Simulation summary

H-containing amorphous SiOCN (11 at.% H, simulated as Si40O40N18C10H14), reaction Si-C + NH3 → Si-NH2 + H-C of one molecule with one Si-C bond, for one representative 1.84 Å Si–C bond, attacked Si coordinated by 1 O and 3 C, leaving C by 2 H and 2 Si, at 105°, 109° and 114° to the breaking bond by r²SCAN on r²SCAN+rVV10 geometries (remark: not checked against measurements; the glass is a bond-switching model; other bonds change too) => E(pre-reaction complex) − E(empty glass) − E(free molecule) -0.40 eV
organosilicate glass (SiCOH) with CH3/Si = 2/3 (Si27C18O45H54 model), reaction Si-CH3 + H2 → Si-H + CH4 of one molecule with one Si-CH3 bond, one site picked for a low-lying TS, d(Si–C) = 1.83 Å, attacked Si bound to 3 O + 1 C, leaving C to 3 H + 1 Si, ∠Si–C–X = 110°, 111°, 113° by r²SCAN on r²SCAN+rVV10 geometries (remark: not checked against measurements; the glass is a bond-switching model) => E(pre-reaction complex) − E(empty glass) − E(free molecule) 0.04 eV
amorphous silicon oxycarbide with 9% C and no H (modelled as Si42C10O64), reaction Si-C + H2O → Si-OH + H-C of one molecule with one Si-C bond, at one 1.98 Å bond picked for a low product, with the attacked Si bonded to 3 O and 1 C, and the leaving C to 4 Si at angles of 108°, 108° and 120° to the bond by PBE0-D3(BJ) on r²SCAN+rVV10 geometries (remark: not checked against measurements; the glass is a bond-switching model; other bonds change too) => E(pre-reaction complex) − E(empty glass) − E(free molecule) -0.70 eV
non-crystalline HfO2, reaction Hf-O + NH3 → Hf-NH2 + H-O of one molecule with one Hf-O bond, one 3.55 Å bond, chosen for its low-lying saddle point, between the attacked Hf (bonded to 6 O) and the leaving O (bonded to 3 Hf, at 85°, 95° and 126° to the bond) by r²SCAN on r²SCAN+rVV10 geometries (remark: not checked against measurements; a learned potential made the glass; other bonds change too; the search is unsure in glasses with a metal; counted from a lower form of the glass) => E(pre-reaction complex) − E(empty glass) − E(free molecule) 0.63 eV
hydrogenated amorphous SiCN with 39 atomic percent hydrogen (simulated as Si36N22C28H54), reaction Si-N + NH3 → Si-NH2 + H-N of one molecule with one Si-N bond, at one representative 1.72 Å Si–N bond, attacked Si coordinated by 3 N and 1 C, leaving N by 1 H and 2 Si at 118° and 128° to that bond by r²SCAN+rVV10 (remark: not checked against measurements; the glass is a bond-switching model) => E(pre-reaction complex) − E(empty glass) − E(free molecule) 0.30 eV
H-containing amorphous SiBCN (8 at.% H, simulated as Si28B24N54C8H10), reaction Si-N + HF → Si-F + H-N of one molecule with one Si-N bond, at one 1.83 Å bond picked for a low product, with the attacked Si bonded to 3 N and 1 C, and the leaving N to 1 B and 2 Si at angles of 97° and 127° to the bond by r²SCAN on r²SCAN+rVV10 geometries (remark: not checked against measurements; the glass is a bond-switching model; this glass's gap and easiest reactions may be those of defects) => E(pre-reaction complex) − E(empty glass) − E(free molecule) -0.21 eV
Si44N62H26 model of a-SiN:H with 20% hydrogen content, reaction Si-N + H2 → Si-H + H-N of one molecule with one Si-N bond, a single typical 1.71 Å bond between the attacked Si (bound to 4 N) and the leaving N (bound to 3 Si, angles to the bond 117° and 126°) by r²SCAN+rVV10 (remark: not checked against measurements; the glass is a bond-switching model) => E(pre-reaction complex) − E(empty glass) − E(free molecule) 0.09 eV
SiOₓ (amorphous, x = 1.5, cell formula Si44O66), reaction Si-O + HF → Si-F + H-O of one molecule with one Si-O bond, for a representative 1.63 Å Si–O bond, attacked Si coordinated by 3 O and 1 Si, leaving O by 2 Si, Si–O–Si angle 137° by r²SCAN+rVV10 (remark: not checked against measurements; the glass is a bond-switching model) => E(pre-reaction complex) − E(empty glass) − E(free molecule) -0.57 eV
glassy phosphosilicate network of composition Si32P4O74 with 0.125 P atoms per Si, reaction Si-O + HCl → Si-Cl + H-O of one molecule with one Si-O bond, breaking one 1.63 Å bond, chosen for its low saddle-point energy, between an attacked Si with 4 O ligands and a leaving O linking 2 Si at an angle of 127° by PBE0-D3(BJ) on r²SCAN+rVV10 geometries (remark: not checked against measurements; the glass is a bond-switching model) => E(pre-reaction complex) − E(empty glass) − E(free molecule) -0.36 eV
non-crystalline HfSiO4, reaction Hf-O + H2 → Hf-H + H-O of one molecule with one Hf-O bond, single representative site, r(Hf–O) = 2.24 Å, 6 O on the attacked Hf, 1 Si + 2 Hf on the leaving O, angles to the bond 104°/127° by PBE0-D3(BJ) on r²SCAN+rVV10 geometries (remark: not checked against measurements; a learned potential made the glass; the search is unsure in glasses with a metal) => E(pre-reaction complex) − E(empty glass) − E(free molecule) -0.10 eV
non-crystalline Si2N2O, reaction Si-N + H2O → Si-OH + H-N of one molecule with one Si-N bond, one representative 1.75 Å bond, attacked Si coordinated by 1 O and 3 N, leaving N by 3 Si at 87° and 134° to that bond by PBE0-D3(BJ) on r²SCAN+rVV10 geometries (remark: not checked against measurements; a learned potential made the glass; other bonds change too) => E(pre-reaction complex) − E(empty glass) − E(free molecule) 0.14 eV
a-Si:H supercell of composition H12Si108 (hydrogen atomic fraction 10%), reaction Si-H + H2O → Si-OH + H2 of one molecule with one Si-H bond, at one 1.5 Å bond picked for a low product, with the attacked Si bonded to 1 H and 3 Si, and the leaving H to 1 Si by PBE0-D3(BJ) on r²SCAN+rVV10 geometries (remark: not checked against measurements; a learned potential made the glass; some cells of the glass have a lower form) => E(pre-reaction complex) − E(empty glass) − E(free molecule) -0.13 eV
non-crystalline SiO2, reaction Si-O + H2O → Si-OH + H-O of one molecule with one Si-O bond, one representative site, d(Si–O) = 1.62 Å, ∠Si–O–Si = 128°, attacked Si bound to 4 O, leaving O to 2 Si by PBE0-D3(BJ) on r²SCAN+rVV10 geometries (remark: not checked against measurements; a learned potential made the glass) => E(pre-reaction complex) − E(empty glass) − E(free molecule) -0.26 eV
low-k organosilicate glass (SiCOH) with a 1:3 CH3:Si ratio (Si30C10O55H30 supercell), reaction Si-O + HF → Si-F + H-O of one molecule with one Si-O bond, for a single site chosen for its low-energy product, bond length 1.63 Å, the Si under attack bound to 3 O and 1 C and the departing O to 2 Si at 151° to that bond by rev-vdW-DF2 on r²SCAN+rVV10 geometries (remark: not checked against measurements; the glass is a bond-switching model) => E(pre-reaction complex) − E(empty glass) − E(free molecule) -0.02 eV
borosilicate glass (Si30B8O72 model, Si:B = 15:4), reaction B-O + H2O → B-OH + H-O of one molecule with one B-O bond, at a representative 1.36 Å B–O bond, attacked B coordinated by 3 O, leaving O by 1 B and 1 Si, B–O–Si angle 125° by r²SCAN on r²SCAN+rVV10 geometries (remark: not checked against measurements; the glass is a bond-switching model) => E(pre-reaction complex) − E(empty glass) − E(free molecule) -0.27 eV
non-crystalline MgSiO3, reaction Mg-O + H2O → Mg-OH + H-O of one molecule with one Mg-O bond, at one 3.04 Å bond picked as typical, with the attacked Mg bonded to 5 O, and the leaving O to 2 Si at angles of 77° and 149° to the bond by r²SCAN+rVV10 (remark: not checked against measurements; a learned potential made the glass; other bonds change too; the search is unsure in glasses with a metal; counted from a lower form of the glass) => E(pre-reaction complex) − E(empty glass) − E(free molecule) -0.96 eV
amorphous La2Si2O7, reaction La-O + H2O → La-OH + H-O of one molecule with one La-O bond, at one 2.75 Å bond picked for a low transition state, with the attacked La bonded to 8 O, and the leaving O to 1 Si and 2 La at angles of 92° and 98° to the bond by r²SCAN on r²SCAN+rVV10 geometries (remark: not checked against measurements; a learned potential made the glass; other bonds change too; the search is unsure in glasses with a metal) => E(pre-reaction complex) − E(empty glass) − E(free molecule) -0.67 eV
non-crystalline Hf2Si2O5N2, reaction Hf-N + H2O → Hf-OH + H-N of one molecule with one Hf-N bond, at one 2.17 Å bond picked as typical, with the attacked Hf bonded to 3 N and 5 O, and the leaving N to 1 Si and 3 Hf at angles of 90°, 109° and 125° to the bond by r²SCAN+rVV10 (remark: not checked against measurements; a learned potential made the glass; other bonds change too; the search is unsure in glasses with a metal) => E(pre-reaction complex) − E(empty glass) − E(free molecule) -0.29 eV
FSG (SiOF) with 7 at.% F (modeled as Si36F8O68), reaction Si-F + HF → Si-F + HF of one molecule with one Si-F bond, one 1.58 Å bond taken as typical, bond lengths at the attacked Si: 1.58 Å to F and 1.60, 1.61, 1.61 Å to O, outgoing F attached to 1 Si by PBE0-D3(BJ) on r²SCAN+rVV10 geometries (remark: not checked against measurements; the glass is a bond-switching model) => E(pre-reaction complex) − E(empty glass) − E(free molecule) -0.32 eV
amorphous carbon-doped silicon oxide (SiCOH) with a methyl/Si molar ratio of unity (represented by Si22C22O33H66), reaction Si-O + NH3 → Si-NH2 + H-O of one molecule with one Si-O bond, attack at the Si of one SiO3C1 unit, 1.63 Å bond taken as typical, leaving O shared by 2 Si with a bridging angle of 133° by r²SCAN on r²SCAN+rVV10 geometries (remark: not checked against measurements; the glass is a bond-switching model) => E(pre-reaction complex) − E(empty glass) − E(free molecule) 0.05 eV
amorphous SiO2 with one OH group to six Si (modelled as Si36O75H6), reaction Si-OH + HF → Si-F + H2O of one molecule with one Si-OH bond, at one 1.62 Å bond picked for a low transition state, with the attacked Si bonded to 4 O, and the leaving O to 1 H and 1 Si at an angle of 118° to the bond by rev-vdW-DF2 on r²SCAN+rVV10 geometries (remark: not checked against measurements; the glass is a bond-switching model) => E(pre-reaction complex) − E(empty glass) − E(free molecule) -0.51 eV
non-crystalline GeS2, reaction Ge-S + HF → Ge-F + H-S of one molecule with one Ge-S bond, breaking one 2.25 Å bond, chosen for its low saddle-point energy, between an attacked Ge with 4 S ligands and a leaving S linking 2 Ge at an angle of 104° by r²SCAN+rVV10 (remark: not checked against measurements; a learned potential made the glass; other bonds change too; includes a lasting rearrangement of the glass) => E(pre-reaction complex) − E(empty glass) − E(free molecule) -0.18 eV
non-crystalline CaMgSi2O6, reaction Mg-O + H2O → Mg-OH + H-O of one molecule with one Mg-O bond, at one 1.97 Å bond picked as typical, with the attacked Mg bonded to 6 O, and the leaving O to 1 Si, 1 Mg and 1 Ca at angles of 101° and 129° to the bond by PBE0-D3(BJ) on r²SCAN+rVV10 geometries (remark: not checked against measurements; a learned potential made the glass; other bonds change too; the search is unsure in glasses with a metal) => E(pre-reaction complex) − E(empty glass) − E(free molecule) -1.03 eV
borophosphosilicate glass with three B and two P to 14 Si (modelled as Si28B6P4O75), reaction Si-O + H2 → Si-H + H-O of one molecule with one Si-O bond, at one 1.62 Å bond picked for a low product, with the attacked Si bonded to 4 O, and the leaving O to 1 B and 1 Si at an angle of 121° to the bond by r²SCAN+rVV10 (remark: not checked against measurements; the glass is a bond-switching model; other bonds change too; includes a lasting rearrangement of the glass) => E(pre-reaction complex) − E(empty glass) − E(free molecule) 0.07 eV
amorphous Si40C44H60 (SiC:H, [H] = 42 at.%), reaction Si-CH3 + H2O → Si-OH + CH4 of one molecule with one Si-CH3 bond, one site picked for a low TS, d(Si–C) = 1.85 Å, CN(attacked Si) = 4 C, CN(leaving C) = 3 H + 1 Si, angles to the bond at C = 105°, 111°, 116° by r²SCAN on r²SCAN+rVV10 geometries (remark: not checked against measurements; the glass is a bond-switching model) => E(pre-reaction complex) − E(empty glass) − E(free molecule) -0.29 eV
Si32C16O48H32 model of organosilicate glass (SiCOH) in which one bridge in four is CH2, reaction Si-C + H2 → Si-H + H-C of one molecule with one Si-C bond, for one representative 1.86 Å Si–C bond, attacked Si coordinated by 2 O and 2 C, leaving C by 2 H and 2 Si, at 107°, 110° and 115° to the breaking bond by rev-vdW-DF2 on r²SCAN+rVV10 geometries (remark: not checked against measurements; the glass is a bond-switching model) => E(pre-reaction complex) − E(empty glass) − E(free molecule) -0.02 eV
amorphous InGaZnO4, reaction In-O + H2O → In-OH + H-O of one molecule with one In-O bond, at one 2.13 Å bond picked for a low transition state, with the attacked In bonded to 5 O, and the leaving O to 1 Ga and 2 In at angles of 94° and 120° to the bond by PBE0-D3(BJ) on r²SCAN+rVV10 geometries (remark: not checked against measurements; a learned potential made the glass; other bonds change too; the search is unsure in glasses with a metal) => E(pre-reaction complex) − E(empty glass) − E(free molecule) -0.62 eV
non-crystalline TiO2, reaction Ti-O + H2O → Ti-OH + H-O of one molecule with one Ti-O bond, single 1.88 Å bond picked for low TS energy, attacked Ti 5-fold coordinated by O, leaving O 3-fold coordinated by Ti with its other bonds at 101° and 127° to this one by PBE0-D3(BJ) on r²SCAN+rVV10 geometries (remark: not checked against measurements; a learned potential made the glass; other bonds change too; the search is unsure in glasses with a metal) => E(pre-reaction complex) − E(empty glass) − E(free molecule) -0.90 eV
SiOₓ (amorphous, x = 1.75, cell formula Si40O70), reaction Si-O + NH3 → Si-NH2 + H-O of one molecule with one Si-O bond, breaking one 1.63 Å bond, chosen for its low saddle-point energy, between an attacked Si with 4 O ligands and a leaving O linking 2 Si at an angle of 137° by PBE0-D3(BJ) on r²SCAN+rVV10 geometries (remark: not checked against measurements; the glass is a bond-switching model) => E(pre-reaction complex) − E(empty glass) − E(free molecule) -0.60 eV
silicon-rich hydrogenated amorphous silicon nitride (SiN:H) with 13% H (modelled as Si52N56H16), reaction Si-H + H2O → Si-OH + H2 of one molecule with one Si-H bond, at one 1.48 Å bond picked as typical, with the attacked Si bonded to 1 H and 3 N, and the leaving H to 1 Si by r²SCAN on r²SCAN+rVV10 geometries (remark: not checked against measurements; the glass is a bond-switching model) => E(pre-reaction complex) − E(empty glass) − E(free molecule) -0.34 eV
non-crystalline MgAl2O4, reaction Mg-O + H2O → Mg-OH + H-O of one molecule with one Mg-O bond, at one 2.14 Å bond picked for a low product, with the attacked Mg bonded to 5 O, and the leaving O to 2 Al and 2 Mg at angles of 106°, 116° and 130° to the bond by PBE0-D3(BJ) on r²SCAN+rVV10 geometries (remark: not checked against measurements; a learned potential made the glass; other bonds change too; the search is unsure in glasses with a metal; includes a lasting rearrangement of the glass) => E(pre-reaction complex) − E(empty glass) − E(free molecule) -0.31 eV